Calculated properties

With MACE-MPA-0 (machine-learned potential), we obtain for ZrAuAl (P-6m2) a bulk modulus of 120 GPa.
With HSE06, we obtain for Zn3Cu (No. 139) (fixed Au3Cu cell) an electronic density of states near the Fermi level (within about 0.2 eV) of 0.298 states/eV per atom and an avg. Fermi velocity v_F of 12.39 10⁵ m/s.
Calculations on Pb4Se2STe (Cm) with LDA (remark: doubtful: it includes the strain energy of another functional's geometry) yield an E_f of -0.47 eV atom⁻¹.
Calculations on Mn2N (No. 194) (pressurized to 2 GPa) with HSE06 yield a lowest q = 0 optical phonon frequency ν_opt (minus sign if imaginary) of 170.2 1/cm.
Calculations on Nb3CN2 (No. 38) with vdW-DF2 yield an E_f of -0.87 eV atom⁻¹.
Calculations on ZrPtPd2 (No. 123) with HSE06 yield an average volume per atom of 16.0 Å3/atom.
Calculations on NaK2TlBr4 (Cmmm) with r²SCAN yield a m_h* (harmonic average over directions) of 2.017 m_e, a highest phonon frequency at q = 0 for the cell used in the calculation of 150.4 1/cm and a mixing energy relative to NaTl3Br4 and NaK3Br4 in the Cmmm structure of -4.691 meV per atom.
With N12, we obtain for CuZr2As3 (No. 115) a lowest q = 0 optical phonon frequency ν_opt (minus sign if imaginary) of 72.13 1/cm.
Calculations on Ag2VPO6 (No. 12) (biaxial ε_∥ = +2%, (010) plane) with r²SCAN yield an average electronic part of the relative permittivity of 4.436 and a long-wavelength index of refraction (isotropic average) of 2.106.
With LDA, we obtain for SrHfIrAl (No. 216) a m_h* (harmonic average over directions) of 0.292 m_e and a median of the energy distribution of optical transitions of 2.084 eV.
With BLYP+U, we obtain for Cu2CdSiS3Se (No. 8) a m_e* of 0.15 m_e.
With HSE06+BSE, we obtain for RbLiWO4 (I-4) (-3.6% uniaxial strain along [001]) a binding energy E_bind of the lowest momentum-direct exciton of 2.730 eV, a lowest optically allowed excitonic transition energy of 4.041 eV and a refractive index at λ = 589 nm from the Bethe–Salpeter equation of 1.703.